Compound	Symmetry	System	Method	Remark	Result
Fe2 Hf1 Pd9	P-3m1	-	PBEsol+SOC	not the ground state	net moment 0.71 μB per atom
Pt2IBr3	P1	-1% biaxial strain in the (001) plane	DFT-r2SCAN	-	volume 30.3 Å³ per atom
C2 Sc2 Ti1	C2/c	-	DFT-PBEsol	doubtful	electron-phonon coupling constant λ 0.264; electrons' mean free path at 300 K 4.916 nm
Si1 Sn1	P63mc	-	GW (G0W0@HSE06)	-	computed smallest direct gap 1.044 eV
Mg1 N1 Zr3	Pmmm	at 12 gigapascals	DFT-HSE06	-	volume 17.3 Å³ per atom
Co1 Ni2	I4/mmm	-0.5% equibiaxial strain in (001)	SevenNet-0 (machine-learned potential)	without LO-TO splitting	top optical phonon 271 cm⁻¹
Ga1 In2 Zr3	P4/mmm	-	AM05	-	energy of formation -0.46 eV per atom
Mg1 Rh1 Zr2	P4mm	at 4.5 gigapascals	DFT-HSE06	without LO-TO splitting	top optical phonon 306 cm⁻¹
Ca2 O1 Po1	P4/nmm	-	DFT (LDA)	without LO-TO splitting	top optical phonon 443 cm⁻¹
Mg2 N1 Sc6	Fm-3m	-	DFT-r2SCAN	doubtful	resistivity at 300 K 65.9 μΩ cm
B1 Cu2 La1 Zn2	P4/mmm	-	HSE12s	-	density of states within about 0.2 eV of the Fermi level 0.528 states/eV per atom
Ir1 Rb1 S2	R3m	-	DFT-HSE06	-	lattice constant a 3.702 Å; lattice constant c 21.32 Å; density 6.731 g/cm³; mean distance to the nearest neighbour 2.606 Å; mean distance from Rb to its 16 nearest neighbours 3.599 Å
Cl1 Te1 Y1	P4/nmm	-	DFT-r2SCAN	-	mean electron mass 0.41 electron masses
C3 Cr4 N1 Ti4	I4mm	-	DFT-HSE06	-	energy of formation -0.48 eV per atom
zinc-blende BeS	F-43m	-0.5% biaxial strain in the (111) plane	DD-RSH-CAM	-	computed smallest direct gap 7.348 eV
SrYSi	P4/nmm	-	HISS+SOC	-	computed band gap 0.00 eV
Co1 La1 O6 Po1	P312	(0001) biaxial strain, ε∥ = +4.5%, ε⊥ = 0	DFT-r2SCAN	-	energy relative to the unstrained cell 58.23 meV/atom; mean in-plane stress, positive in tension 13.89 GPa
As2 Ni2 Sr1	I4/mmm	-	vdW-DF3-opt1	-	density of states within about 0.2 eV of the Fermi level 0.555 states/eV per atom
Ca1 Cu1 Ga2 Ni1	I-4m2	-	HSEsol	-	computed band gap 0.00 eV
C2 N3 Ti5	P-6m2	-	LAK	-	density of states within about 0.2 eV of the Fermi level 0.742 states/eV per atom
wurtzite GaN	-	uniaxial ε_[11-20] = +2.4%, ε⊥ = 0	DFT-r2SCAN	-	mean distance to the nearest neighbour 1.962 Å; shortest distance from Ga to its first shell of neighbours 1.962 Å; longest distance from Ga to its first shell of neighbours 1.970 Å
ScInTeS5	P1	-	DFT-PBEsol	-	density 3.385 g/cm³; mean distance to the nearest neighbour 2.412 Å; lattice constant a 6.570 Å; lattice constant b 6.611 Å; lattice constant c 6.684 Å; mean distance from the Sc site to its 4 nearest neighbours 2.491 Å
Au3 Zr1	P63/mmc	-	DFT-PBEsol	-	volume 18.0 Å³ per atom
Ta2SiGe	Cmmm	-	PET-OMat-S (machine-learned potential)	without LO-TO splitting	top optical phonon 381 cm⁻¹